First-principles data

With r2SCAN, we obtain for tetragonal Ti₂TaRe [I4/mmm, no. 139] an energy of formation of -0.12 eV per atom.
With r2SCAN, we obtain for trigonal Nb₅W [P-3m1, no. 164] an energy of formation of -0.01 eV per atom.
Calculations on cubic Ca₄Ru₇Sb₆ [Im-3m, no. 229] with r2SCAN yield an energy of formation of -0.43 eV per atom.
Calculations on cubic cesium europium trichloride with r2SCAN+rVV10 yield an energy of formation of -2.62 eV per atom.